{"compound": "the reaction Mo(C6H6)(CO)3* → Mo(CO)3* + C6H6* on Mo(110) precovered with 11.4 O per nm²", "system": "1.75 nm² cell", "method": "harmonic transition-state theory on rev-vdW-DF2", "remark": "this method missed its lab check on clean surfaces' barriers; the layer has a lower arrangement that the search missed; the surface itself rearranges; the layer rearranges into a higher form than its reference, and a lower one may exist; only an estimate, as no saddle converged", "log10 of the reaction probability per collision from the gas (300 °C, if the layer doesn't block it)": -12.9}